r2SCAN predicts that a Zn atom (bonded to 5 O; 3.92 Å from the defect) at an O vacancy holding one H (charge -1; as H on metal; the missing O was bonded to 1 In and 3 Zn; nearest metals In at 1.4 Å, Zn at 2.2 Å, Zn at 2.4 Å, Zn at 3.0 Å and In at 3.2 Å) in InGaZnO4 in the amorphous phase (remark: such values missed their lab check; a learned potential made the glass; metals trap two of the electrons, and in HSE06 such forms are almost never as stable as charge +1; includes a lasting rearrangement of the glass) has a zinc-67 quadrupolar coupling C_Q of 25.9 MHz and a quadrupole asymmetry parameter η of 0.62.